rev-vdW-DF2 run on the reaction Al(CH3)ClI* → AlClI* + CH3* on Al/Sc-terminated Al3Sc(111) finished: Al-C distance in the transition state (breaking bond) = 2.40 Å, magnitude of the transition state's imaginary frequency (rigid slab) = 162 cm-1, net Bader charge on the adsorbate in the transition state = -1.19 e, zero-point correction to the forward barrier = -0.03 eV
harmonic transition-state theory on rev-vdW-DF2 run on detachment of the CCHCHCHCH ring from Ni(cyclo[CCHCHCHCH])* on Ni(111), with both the ring and Ni remaining adsorbed (remark: this method missed its lab check on barriers; the saddle has no imaginary mode on a rigid slab) finished: log10 of the forward rate constant in s⁻¹ (200 °C) = 4.2, log10 of the forward rate constant in s⁻¹ (300 °C) = 5.7, log10 of the forward rate constant in s⁻¹ (400 °C) = 6.7, log10 of the backward rate constant in s⁻¹ (300 °C, per site at unit coverages) = 12.3
r²SCAN+rVV10 run on tetragonal (P42/nmc) Hf0.5Zr0.5O2 with Al on 6.25% of the cation sites, Si on 3.12% of the cation sites and compensating vacancies on 1.56% of the O sites, stress-free, one quasi-random Zr15Hf14Al2SiO63 cell (remark: the tetragonal cell is distorted, and is tetragonal only on average) finished: mean Bader charge of Al = 2.59 e, mean Bader charge of Hf = 2.73 e, mean Bader charge of Zr = 2.69 e, mean Bader charge of Si = 3.31 e, mean Bader charge of O = -1.38 e
r²SCAN on r²SCAN+rVV10 geometries run on unsupported 6-cation-layer (001) slab cleaved from ferroelectric o-ZrO2 (Pca21), polar axis c, with 1 H2O taken up on each face and 1 × (H⁺ taken off on the positive face and H⁺ added on the negative face) per 27 Å² cell (remark: not checked against measurements; rough, as the bare film leaves this phase) finished: energy change from the bare film (per cell, taking up H2O, negative if favorable) = -3.005 eV
r2SCAN meta-GGA run on amorphous In-Zn oxide (In:Zn = 1:5), O atom (bonded to 2 In and 2 Zn; 2.61 Å from the defect) at an O vacancy (charge 0; the missing O was bonded to 3 In and 2 Zn; nearest metals In at 1.5 Å, Zn at 2.2 Å, Zn at 2.3 Å, In at 2.6 Å and In at 2.6 Å) (remark: not checked against measurements; a learned potential made the glass; with the core hole its sign may differ) finished: initial-state O 1s binding-energy shift (relative to its element's mean in the defect-free film) = -0.06 eV, initial-state O 1s binding-energy shift (relative to the same atom without the defect) = 0.28 eV
r²SCAN+rVV10 run on a free-standing (010) film of 6 cation layers cut from monoclinic (P21/c) Hf0.5Zr0.5O2, Hf and Zr in alternate planes, at -1.5% biaxial strain, bare (remark: not checked against measurements) finished: mean bond length of O bound to 2 cations (at the face with the lower vacuum level) = 1.97 Å, mean Bader charge of O bound to 2 cations (at the face with the lower vacuum level) = -1.24 e, mean bond length of O bound to 4 cations (at the face with the lower vacuum level) = 2.21 Å, mean Bader charge of O bound to 4 cations (at the face with the lower vacuum level) = -1.37 e
r2SCAN meta-GGA run on Si dangling bond (backed by two O and one Si) with added SH near the interface of SiO2 on Si(110), 1.4 Å into the amorphous SiO2 from interface 1 (remark: one site in one model; the site was built around H, so may be tight; a lower structure may be missing; not checked against measurements) finished: binding energy (positive if bound) relative to a free SH radical (charge 0 before and after) = 3.11 eV, binding energy (positive if bound) relative to a free SH radical (Fermi level at the VBM of Si) = 2.82 eV, binding energy (positive if bound) relative to a free SH radical (Fermi level at mid-gap of Si) = 3.11 eV, binding energy (positive if bound) relative to a free SH radical (Fermi level at the CBM of Si) = 3.11 eV
ωB97M-V/SMD//B3LYP-D4 with no outer waters run on C3H6NO2⁻ in water, singlet; ligand, in any protonation state: L-alaninate finished: HOMO energy = -9.095 eV, LUMO energy (may be a diffuse state) = 1.220 eV, continuum solvation energy = -305.9 kJ/mol, dipole moment (about the center of mass) = 9.44 D
r²SCAN+rVV10 run on polar Pca2₁ phase of Hf0.5Zr0.5O2 with 12.5 cat.% Ga and 12.5 cat.% Nb, stress-free, one quasi-random Hf12Zr12Ga4Nb4O64 cell, single domain, axis 1 the long one and 3 along the polarization as counted from fluorite (remark: not checked against measurements) finished: elastic constant C11 = 248 GPa, elastic constant C22 = 353 GPa, elastic constant C33 = 373 GPa, elastic constant C23 = 120 GPa, elastic constant C13 = 65 GPa, elastic constant C12 = 83 GPa
transition-state theory on r²SCAN+rVV10 run on amorphous SiO2 with 4.1 OH/nm², MoO2Cl2 adsorbed on a full inhibitor layer of methanesulfonic acid (bound by MeSO3H + OH* → CH3SO3* + H2O; 3.4 per nm²), 1.45 nm² cell (remark: not checked against measurements; one patch of a glass that a learned potential made; the slab has a lower form; with estimated vibrations) finished: Arrhenius activation energy of molecular desorption (400 °C) = 0.49 eV, log10 of the prefactor of molecular desorption in s⁻¹ (400 °C) = 16.4, log10 of the rate constant of molecular desorption in s⁻¹ (250 °C) = 11.7, log10 of the rate constant of molecular desorption in s⁻¹ (400 °C) = 12.8
r2SCAN meta-GGA run on amorphous mixed oxide of indium, gallium and zinc in the atomic proportions 1:1:2, O atom (bonded to 1 In, 1 Ga and 2 Zn; to 1 In, 1 Ga and 1 Zn without the defect; 3.31 Å from the defect) at an O vacancy (charge +2; the missing O was bonded to 2 Ga and 1 Zn; nearest metals Ga at 2.1 Å, Zn at 2.4 Å, Zn at 3.1 Å, Ga at 3.2 Å and Zn at 3.5 Å) (remark: not checked against measurements; a learned potential made the glass; without the cell's charged background, about 0.2 eV higher per unit of positive charge; with the core hole its sign may differ) finished: initial-state O 1s binding-energy shift (relative to its element's mean in the defect-free film) = 0.13 eV, initial-state O 1s binding-energy shift (relative to the same atom without the defect) = 0.35 eV
rev-vdW-DF2 run on CH3N(C)CH* → CH3NCH* + C* on Rh(111) finished: C-N distance in the transition state (breaking bond) = 1.90 Å, magnitude of the transition state's imaginary frequency (rigid slab) = 373 cm-1, net Bader charge on the adsorbate in the transition state = -0.47 e, zero-point correction to the forward barrier = -0.09 eV